DFT results

When CdZn₃Mg₂O₆ in Cm, monoclinic is calculated with r2SCAN, the CBM effective mass is 0.23 m₀. We ran rev-vdW-DF2 on Sn2S3Te in P3m1 and found that its density of states within about 0.4 eV of the Fermi energy is 0.260 states/eV per atom. When a (010) slab of ordered Zr₁.₅Ti₀.₅N in Amm2, orthorhombic (3.8 Å thick) is calculated with LDA, the calculated band gap is 0.00 eV. When a substitutional Sb impurity at the Te site in chalcopyrite GaCuTe₂ in I-42d, tetragonal (1 out of 16) is calculated with PBEsol, the substitution energy is 0.75 eV.